Simulation summary

In4Ag2PtBa (R-3m) was studied in r²SCAN, where its L* equals 83, its CIELAB red-green coordinate a* equals 1, its b* (CIELAB color) equals 4 and its chroma (C*ab) equals 4. Within r²SCAN, La2Ni4CuSb3 (P-4m2) is found to have a theoretical bandgap energy of 0.00 eV. Within r²SCAN+rVV10, NbFr2AtBr5 (I4mm) is found to have a net spin moment of 0.11 Bohr magnetons per atom. PtPdZr6 (I4/mmm) was studied in r²SCAN, where its theoretical E_gap with SO coupling equals 0.00 eV. Pt9PdZr2 (P4/mmm) was studied in r²SCAN, where its N(EF) including spin-orbit coupling equals 0.74 per eV per atom. Within r²SCAN, AuPt6Fe (P4/mmm) is found to have an imaginary part of the dielectric constant due to interband transitions at 0.5 eV of 88, an imaginary part of the dielectric constant due to interband transitions at 0.75 eV of 72, an imaginary part of the dielectric constant due to interband transitions at 1 eV of 65, an imaginary part of the dielectric constant due to interband transitions at 1.25 eV of 53, an imaginary part of the dielectric constant due to interband transitions at 1.5 eV of 41 and an imaginary part of the dielectric constant due to interband transitions at 2 eV of 26. ytterbium orthoaluminate (Pnma) was studied in r²SCAN, where its electron effective mass m* equals 20.00 m_0. Within r²SCAN, Pb3Pd2RhY2Yb (Amm2) is found to have a plasma frequency of 2.26 eV, a r.m.s. Fermi speed of 2.15 ×10⁵ m/s, a product of resistivity and mean free path of 26.9 ×10⁻¹⁶ Ω m², a min. plasma freq. of 1.57 eV, a Drude plasma energy (maximum over directions) of 3.19 eV and a ρ0λ along the best axis of 14.9 ×10⁻¹⁶ Ω m².